Simulation summary

Q: What does DFT (r2SCAN) give for rhodium tin sulfide (Rh2SnS3) (space group P-3m1, trigonal)?
A: The field gradient Vzz (Sn) is -9.62 ×10²¹ V/m², the field gradient's asymmetry (Sn) is 0.00, the field gradient Vzz (S) is 4.82 ×10²¹ V/m², the field gradient's asymmetry (S) is 0.97, the quadrupole coupling size (S) is 8.09 MHz and the highest NQR line (S) is 4.63 MHz.